First-principles data

According to PET-OMat-S (machine-learned potential), Sc<sub>5</sub>PtAu<sub>4</sub> (P4/mmm) has a formation energy from the elements of -0.89 eV atom⁻¹.
At the PET-OMAD-S (machine-learned potential) level, In4HgTe3 (P2/c) shows a formation energy from the elements of -0.22 eV atom⁻¹.
At the AM05 level, BiB<sub>2</sub>O<sub>4</sub>F (P3<sub>2</sub>) (remark: doubtful: it includes the strain energy of another functional's geometry) shows a formation energy from the elements of -2.24 eV atom⁻¹.
According to GGA-PBEsol, BaSr<sub>2</sub>Ru<sub>3</sub>O<sub>9</sub> (R3m) has a formation energy from the elements of -1.90 eV atom⁻¹.
At the WC level, Cs<sub>3</sub>Au<sub>2</sub>I (C2/c) (remark: doubtful: it includes the strain energy of another functional's geometry) shows a formation energy from the elements of -0.65 eV atom⁻¹.
At the rVV10 level, Cu2CrS4 (I-42m) shows a formation energy from the elements of -0.49 eV atom⁻¹.
At the MACE-MPA-0 (machine-learned potential) level, PbSnS2 (P21/c) (remark: doubtful: it includes the strain energy of another functional's geometry) shows a formation energy from the elements of -0.48 eV atom⁻¹.
At the HSE06 level, ordered AlAs<sub>0.5</sub>Sb<sub>0.5</sub> (Pm) (remark: doubtful: it includes the strain energy of another functional's geometry) shows a formation energy from the elements of -0.42 eV atom⁻¹.